First-principles data

| Compound | Space group | System | Functional | Remark | Total spin moment per cell [μB] |
|---|---|---|---|---|---|
| CrCo7 intermetallic | Fm-3m | neutral Cr monovacancy (VCr), 32-atom supercell | r2SCAN | doubtful | 55.06 |